First-principles data

We ran r2SCAN meta-GGA on TiMoGa6 in I41/amd and found that its elastic shear modulus is 93 GPa and its E is 226 GPa.

We ran r2SCAN+rVV10 on B13 C1 Mg1 Na1 in Ima2, orthorhombic and found that its elastic shear modulus is 203 GPa and its E is 447 GPa.

We ran r2SCAN meta-GGA on As1 Cu1 Ra4 S3 in P63/mmc, hexagonal and found that its elastic shear modulus is 24 GPa and its E is 61 GPa.

When Al2 B12 Mo3 in Cmmm, orthorhombic is calculated with r2SCAN meta-GGA, the elastic shear modulus is 130 GPa and the E is 323 GPa.

When Cl4 Ga1 I5 Sn3 in P-3, trigonal is calculated with r2SCAN meta-GGA, the elastic shear modulus is 4 GPa and the E is 10 GPa.

We ran r2SCAN+rVV10 on O7 Ti2 Tl2 in Fd-3m, cubic and found that its elastic shear modulus is 47 GPa and its E is 130 GPa.

When Sc5Ti4N7 in C2/m is calculated with r2SCAN meta-GGA, the elastic shear modulus is 143 GPa and the E is 344 GPa.

When Hf9 N24 Ta7 in Pm, monoclinic is calculated with r2SCAN meta-GGA, the elastic shear modulus is 150 GPa and the E is 382 GPa.

When Gd1 In7 Se20 in P21, monoclinic is calculated with r2SCAN+rVV10, the elastic shear modulus is 7 GPa and the E is 19 GPa.

We ran r2SCAN+rVV10 on B4AsP3 in P3m1 and found that its elastic shear modulus is 164 GPa and its E is 369 GPa.

We ran r2SCAN+rVV10 on Cd4Te2SeS in R3m and found that its elastic shear modulus is 14 GPa and its E is 39 GPa.

When Co1 Ge2 Pd1 in Pmc21, orthorhombic is calculated with r2SCAN meta-GGA, the elastic shear modulus is 76 GPa and the E is 193 GPa.